Computed values

Compound, Space group, Theory, Result
tetragonal Ni₄PdPt₃, P4/mmm, r2SCAN meta-GGA, nearest-neighbour Ni–Pt distance 2.57 Å; nearest-neighbour Ni–Pd distance 2.59 Å
monoclinic Cs₂S₂O₃, P2₁/c, r2SCAN meta-GGA, nearest-neighbour S–O distance 1.48 Å; closest S–S contact distance 2.02 Å; nearest-neighbour Cs–O distance 3.05 Å
orthorhombic Cs₃MnO₄, Imm2, r2SCAN+U, nearest-neighbour Mn–O distance 1.70 Å; nearest-neighbour Cs–O distance 2.76 Å
triclinic C₁₄H₁₂ClN₃OS, P1̄, r2SCAN+rVV10, nearest-neighbour C–Cl distance 1.73 Å